Computed values

short-circuited ZrB2(0001)/Pca2_1-ZrO2(001)/ZrB2(0001) heterostructure with each electrode terminated by its B plane, 8 cation planes thick, AlB2-type ZrB2 strained to fit the film, abrupt single-domain model, polarization counted from cubic fluorite
functional: RPBE on r2SCAN+rVV10 geometries
remark: not checked against measurements
out-of-plane electric field in the film (negative if it opposes the polarization): 0.8 MV/cm

bixbyite In2O3 (space group Ia-3), F on O's site
functional: HSE06 + a hydrogenic model with r2SCAN's band mass
remark: the host's gap may be too narrow; this method missed its lab check
transition level above valence band (+1/0): 2.58 eV
transition level below conduction band (+1/0): 0.03 eV

exchange reaction MoOCl4(g) + AlH(CH3)2(g) → MoH(O)Cl3(g) + Al(CH3)2Cl(g)
functional: transition-state theory with Eckart tunneling on PBE0-D3(BJ)//ωB97X-D3(BJ)
remark: not checked against measurements; in ωB97M-V at 300 °C it's limited by collisions, so only an upper bound; a lower saddle may exist; overstated, as the saddle lies below the reactants
log10 of the rate constant in cm³ molecule⁻¹ s⁻¹ (100 °C, high-pressure limit): -9.5
log10 of the rate constant in cm³ molecule⁻¹ s⁻¹ (200 °C, high-pressure limit): -9.4
log10 of the rate constant in cm³ molecule⁻¹ s⁻¹ (300 °C, high-pressure limit): -9.4
log10 of the rate constant in cm³ molecule⁻¹ s⁻¹ (400 °C, high-pressure limit): -9.4

ZrSi2 (space group Cmcm), Ti on Zr's site
functional: LAK + defect scattering theory
remark: not checked against measurements
residual resistivity in the dilute limit (averaged over directions): 1.26 μΩ cm per at.%